Computed values

1. a-InGaZnO (In:Ga:Zn = 2:1:3), In atom (bonded to 6 O; 3.62 Å from the defect) at interstitial H (charge -1; as a hydroxyl; nearest metals In at 2.3 Å, In at 2.5 Å, Zn at 2.5 Å, Zn at 2.6 Å and Zn at 2.7 Å): r2SCAN (remark: such values missed their lab check, which had only other elements; a learned potential made the glass; metals trap two of the electrons, and in HSE06 such forms are almost never as stable as charge +1) QCC C_Q for In-115 177 MHz, EFG tensor asymmetry 0.88
2. amorphous In-Ga-Zn oxide (In:Ga:Zn = 10:1:1), In atom (neighbours O at 2.10, 2.14, 2.14 and 2.21 Å; H at 1.80 Å; nearest metal In at 3.32 Å; 1.8 Å from the defect) at an O vacancy with one H 3.1 Å away (charge -1; as H on metal; the missing O was bonded to 4 In; the metals nearest to the vacant site are In at 1.7 Å, In at 1.9 Å, In at 2.2 Å, In at 3.1 Å and In at 3.7 Å): HSE06 on r²SCAN geometries (remark: such values missed their lab check, which had only other elements; a learned potential made the glass; it may ionize in a larger cell; metals trap two of the electrons, and in HSE06 such forms are almost never as stable as charge +1) QCC C_Q for In-115 -161 MHz, EFG tensor asymmetry 0.76
3. amorphous In-Ga oxide (In:Ga = 1:2), In atom (with a share of the trapped electrons; neighbours O at 2.15, 2.21, 2.26, 2.41 and 2.58 Å; nearest metal Ga at 2.79 Å; 1.75 Å from the defect) at an O vacancy (charge 0; the missing O was bonded to 2 In and 1 Ga; nearest metals Ga at 1.5 Å, In at 1.8 Å, In at 2.3 Å, Ga at 3.4 Å and Ga at 3.4 Å): r2SCAN (remark: such values missed their lab check, which had only other elements; a learned potential made the glass) QCC C_Q for In-115 -301 MHz, EFG tensor asymmetry 0.84
4. amorphous In-Zn-O with In:Zn = 5:1, In atom (bonded to 5 O at 2.07 to 2.26 Å), quenched, defect-free, sample ID 3: LAK on r²SCAN geometries (remark: such values missed their lab check, which had only other elements; a learned potential made the glass) QCC C_Q for In-115 181 MHz
5. amorphous In-Ga-O with In:Ga = 2:1, In atom (bonded to 7 O; 3.80 Å from the defect) at an O vacancy holding one H (charge -1; as H on metal; the missing O was bonded to 1 In and 2 Ga; nearest metals Ga at 1.7 Å, Ga at 1.9 Å, In at 1.9 Å, In at 3.2 Å and In at 3.3 Å): HSE06 on r²SCAN geometries (remark: such values missed their lab check, which had only other elements; a learned potential made the glass; it may ionize in a larger cell; metals trap two of the electrons, and in HSE06 such forms are almost never as stable as charge +1) QCC C_Q for In-115 161 MHz
6. amorphous In-Ga-Zn oxide (In:Ga:Zn = 5:1:6), In atom (bonded to 5 O; 2.88 Å from the defect) at interstitial H (charge -1; as a hydroxyl; nearest metals Zn at 2.3 Å, Zn at 2.6 Å, In at 2.7 Å, In at 2.9 Å and In at 2.9 Å): LAK on r²SCAN geometries (remark: such values missed their lab check, which had only other elements; a learned potential made the glass; it may ionize in a larger cell; metals trap two of the electrons, and in HSE06 such forms are almost never as stable as charge +1; includes a lasting rearrangement of the glass) QCC C_Q for In-115 -120 MHz
7. a-InGaZnO (In:Ga:Zn = 3:2:1), In atom (bonded to 6 O; 2.85 Å from the defect) at an O vacancy (charge +2; the missing O was bonded to 1 In and 2 Ga; nearest metals In at 2.3 Å, Ga at 2.3 Å, Ga at 2.4 Å, In at 2.9 Å and In at 3.4 Å): HSE06 on r²SCAN geometries (remark: such values missed their lab check, which had only other elements; a learned potential made the glass; includes a lasting rearrangement of the glass) QCC C_Q for In-115 -221 MHz
8. amorphous In-Ga-Zn oxide (In:Ga:Zn = 4:1:1), In atom (with a share of the trapped electrons; neighbours O at 2.09, 2.18, 2.19 and 2.43 Å; nearest metal Zn at 2.64 Å; 1.78 Å from the defect) at an O vacancy with one H 3.6 Å away (charge -1; as H on metal; the missing O was bonded to 2 In, 1 Ga and 1 Zn; the metals nearest to the vacant site are Zn at 1.8 Å, In at 1.8 Å, Zn at 2.5 Å, In at 2.7 Å and In at 3.5 Å): r2SCAN (remark: such values missed their lab check, which had only other elements; a learned potential made the glass; it may ionize in a larger cell; metals trap two of the electrons, and in HSE06 such forms are almost never as stable as charge +1) QCC C_Q for In-115 -258 MHz, EFG tensor asymmetry 0.71
9. a-InGaZnO (In:Ga:Zn = 1:1:2), In atom (bonded to 6 O; to 5 O without the defect; 3.43 Å from the defect) at an O vacancy (charge +2; the missing O was bonded to 4 In; nearest metals In at 2.3 Å, In at 2.4 Å, In at 2.4 Å, Zn at 2.8 Å and In at 3.3 Å): HSE06 on r²SCAN geometries (remark: such values missed their lab check, which had only other elements; a learned potential made the glass; includes a lasting rearrangement of the glass; the sign means little, as η is near 1) QCC C_Q for In-115 271 MHz
10. amorphous In-Zn-O with In:Zn = 1:1, In atom (bonded to 6 O; to 5 O without the defect; 3.77 Å from the defect) at an O vacancy (charge +2; the missing O was bonded to 3 In and 1 Zn; nearest metals In at 2.0 Å, Zn at 2.2 Å, In at 2.4 Å, In at 2.5 Å and In at 3.5 Å): LAK on r²SCAN geometries (remark: such values missed their lab check, which had only other elements; a learned potential made the glass) QCC C_Q for In-115 193 MHz
11. amorphous In-Zn oxide (In:Zn = 1:3), In atom (bonded to 5 O; 3.70 Å from the defect) at an O vacancy with one H 3.5 Å away (charge -1; as H on metal; the missing O was bonded to 1 In and 3 Zn; the metals nearest to the vacant site are Zn at 1.5 Å, Zn at 2.0 Å, Zn at 2.1 Å, In at 2.1 Å and In at 3.5 Å): r2SCAN (remark: such values missed their lab check, which had only other elements; a learned potential made the glass; it may ionize in a larger cell; metals trap two of the electrons, and in HSE06 such forms are almost never as stable as charge +1) QCC C_Q for In-115 -162 MHz, EFG tensor asymmetry 0.88
12. a-InGaZnO (In:Ga:Zn = 1:2:1), In atom (bonded to 5 O and 1 H; to 5 O without the defect; 2.08 Å from the defect) at interstitial H (charge -1; as H on metal; nearest metals Ga at 1.6 Å, In at 2.1 Å, Zn at 2.9 Å, Zn at 3.4 Å and Zn at 3.4 Å): HSE06 on r²SCAN geometries (remark: such values missed their lab check, which had only other elements; a learned potential made the glass; usually not the lowest form at this charge; includes a lasting rearrangement of the glass) QCC C_Q for In-115 -335 MHz